Simulation summary

OFR2 predicts that CaY3 (P4/mmm) has a mean atomic volume of 34 Å3/atom. AM05 predicts that InSn7 (I-42m) has a mean atomic volume of 27 Å3/atom.